monoclinic K4U3Si4O17 [C2/m] was studied in r²SCAN+U, where its calculated min. direct gap equals 1.51 eV and its calculated fundamental gap including spin–orbit effects equals 1.14 eV.

Within GW (G0W0@r²SCAN), monoclinic calcium magnesium disilicate (CaMgSi2O6) [C2/c] is found to have a calculated min. direct gap of 8.04 eV, a Z_VBM of 0.81 and a QP renormalization factor Z_CBM of 0.87.

monoclinic C5H10F2N2 [C2/c] was studied in r²SCAN+rVV10, where its calculated min. direct gap equals 5.69 eV.

Within HSE06, ThTe2I2 [C2/m] is found to have a calculated min. direct gap of 1.49 eV, a calculated fundamental gap including spin–orbit effects of 1.32 eV and a calculated min. direct gap (incl. SOC) of 1.35 eV.

rhombohedral CsK2CoH6 [R-3] was studied in HSE06, where its calculated min. direct gap equals 4.27 eV and its calculated fundamental gap including spin–orbit effects equals 4.22 eV.

Within r²SCAN+rVV10, cubic AlTi4Te8 [F-43m] is found to have a calculated min. direct gap of 0.23 eV and a calculated fundamental gap including spin–orbit effects of 0.00 eV.

monoclinic C8H7ClFNO [Cc] was studied in HSE06, where its calculated min. direct gap equals 4.64 eV and its calculated fundamental gap including spin–orbit effects equals 4.63 eV.

Within r2SCAN, orthorhombic La3IO8 [Cmcm] is found to have a calculated min. direct gap of 3.19 eV and a calculated fundamental gap including spin–orbit effects of 3.20 eV.

Within HSE06, trigonal Sr3Mg2Cu2As4 [P-3m1] is found to have a calculated min. direct gap of 1.25 eV and a calculated fundamental gap including spin–orbit effects of 0.96 eV.

Within HSE06, triclinic FeCr3(PO4)6 [P1] is found to have a calculated min. direct gap of 0.43 eV.

Within HSE06, monoclinic Na5UO6 [C2/m] is found to have a calculated min. direct gap of 0.89 eV.

orthorhombic Ba2LaInO5 [Cmc21] was studied in HSE06, where its calculated min. direct gap equals 4.03 eV and its calculated fundamental gap including spin–orbit effects equals 3.82 eV.

Within r²SCAN+rVV10, rhombohedral Cs3Cu3P2 [R-3m] is found to have a calculated min. direct gap of 1.50 eV.

Within r²SCAN+rVV10, orthorhombic Ba(H2S)(SH)2 [Pmc21] is found to have a calculated min. direct gap of 4.12 eV.

Within r²SCAN+rVV10, monoclinic Cs2PbCd2S4 [C2/m] is found to have a calculated min. direct gap of 2.46 eV and a calculated fundamental gap including spin–orbit effects of 1.93 eV.

orthorhombic Ba2SrWN4 [Pmn21] was studied in HSE06, where its calculated min. direct gap equals 2.59 eV, its calculated fundamental gap including spin–orbit effects equals 2.41 eV and its calculated min. direct gap (incl. SOC) equals 2.59 eV.

Within r²SCAN+U+rVV10, monoclinic KNaFe2I8 [C2/m] is found to have a calculated min. direct gap of 1.52 eV and a calculated fundamental gap including spin–orbit effects of 1.24 eV.

Within HSE06, Na2SrPuF8 [I-4m2] is found to have a calculated min. direct gap of 3.95 eV.

Within HSE06, CaTiSeO6 [P-31c] is found to have a calculated min. direct gap of 3.98 eV and a calculated fundamental gap including spin–orbit effects of 3.93 eV.

C6H10N4 [P21/c] was studied in HSE06, where its calculated min. direct gap equals 4.05 eV and its calculated fundamental gap including spin–orbit effects equals 3.83 eV.

Within r²SCAN+rVV10, orthorhombic Rb3PaTe4 [Cmmm] is found to have a calculated min. direct gap of 0.97 eV and a calculated fundamental gap including spin–orbit effects of 0.57 eV.

Within r2SCAN, orthorhombic CaPdPt2O6 [Cmmm] is found to have a calculated min. direct gap of 0.65 eV and a calculated fundamental gap including spin–orbit effects of 0.66 eV.

rhombohedral CoAuO2 [R-3m] was studied in HSE06, where its calculated min. direct gap equals 2.36 eV, its calculated fundamental gap including spin–orbit effects equals 1.24 eV and its calculated min. direct gap (incl. SOC) equals 2.23 eV.

K4As2O7 [C2/c] was studied in r2SCAN, where its calculated min. direct gap equals 4.34 eV.

Within HSE06, Li3Fe2(AsO4)3 [P21/c] is found to have a calculated min. direct gap of 4.08 eV.

Within HSE06, triclinic RbAu(SO4)2 [P-1] is found to have a calculated min. direct gap of 3.61 eV, a calculated fundamental gap including spin–orbit effects of 3.52 eV and a calculated min. direct gap (incl. SOC) of 3.68 eV.

Within r²SCAN+rVV10, orthorhombic FrCeCuS3 [Cmcm] is found to have a calculated min. direct gap of 0.84 eV, a calculated fundamental gap including spin–orbit effects of 0.74 eV and a calculated min. direct gap (incl. SOC) of 0.75 eV.

tetragonal Rb4Ni3F10 [I4/mmm] was studied in HSE06, where its calculated min. direct gap equals 6.15 eV.

orthorhombic YTiS3 [Pnma] was studied in HSE06, where its calculated min. direct gap equals 1.53 eV.

monoclinic C8H10N6O2 [P21/c] was studied in r²SCAN+rVV10, where its calculated min. direct gap equals 2.60 eV.

Within HSE06, monoclinic C14H8Br2 [P21] is found to have a calculated min. direct gap of 3.68 eV and a calculated fundamental gap including spin–orbit effects of 3.60 eV.

Within HSE06, orthorhombic CuMgPu2O8 [Cmmm] is found to have a calculated min. direct gap of 2.26 eV.